Calculated properties

amorphous In-Ga-Zn oxide (In:Ga:Zn = 1:4:1), O atom (neighbours Ga at 1.87 Å (which has 5 O), Ga at 2.10 Å (5 O), In at 2.18 Å (6 O)), defect-free, quenched sample 5, 1 eV broadening, energy scale calibrated to ZnO's measured peak by r²SCAN with a full core hole (remark: such values missed their lab check; a learned potential made the glass) => X-ray absorption onset E$_{onset}$ at the O K edge (0.25 Mb criterion) 531.66 eV, spectral centroid E$_{c}$ of the oxygen K-edge absorption in the range 528 to 548 eV 538.05 eV, 1st peak energy in O K-XANES (of 3 peaks) 533.6 eV, position of the 2nd of 3 oxygen K-edge absorption peaks 536.7 eV, position of the 3rd of 3 oxygen K-edge X-ray absorption peaks 538.5 eV